First-principles data

CoCuInBi (space group Pmc2_1), (110) facet, d_slab = 6.4 Å by PBEsol+SOC → E_vac − E_F 4.04 eV
ordered Ta0.75Nb0.25W (space group Pmmm), niobium-site chromium (CrNb), 1 out of 4 by r2SCAN+rVV10 → near-Fermi-level density of states (DOS, window half-width ≈ 0.4 eV) 0.682 states/eV per atom
ScSeS (space group C2/m) by hybrid DFT (HSE06) → calculated minimum direct band gap 1.816 eV
Ca2Nb2O7 (space group Fd-3m), Fe substituting for Nb, 1 in 8 by GAM (remark: doubtful: it includes the strain energy of another functional's geometry) → ΔE_sub 6.84 eV
Cu4MnTe4 (space group I-42m) by DFT (PBEsol) → near-Fermi-level density of states (DOS, window half-width ≈ 0.4 eV) 0.425 states/eV per atom, spin polarization around the Fermi energy 38.39 %, largest single-site spin moment (m_max) 3.513 Bohr magnetons
In3Al2N3P2 (space group Cm), (010) surface, 3.6 Å film by PET-MAD-S 1.6 (machine-learned potential) → surface energy 0.68 J m-2
LaBiO3 (space group P2_1/c), (010) facet, d_slab = 6.3 Å by hybrid DFT (HSE06) → calculated minimum direct band gap 3.805 eV
MgHgZnS3 (space group P3m1), neutral Zn interstitial, 48-atom cell by r2SCAN+D3(BJ) → calculated max. energy gap near E_F 1.064 eV, calculated energy of the lowest unoccupied state relative to the highest occupied state 1.064 eV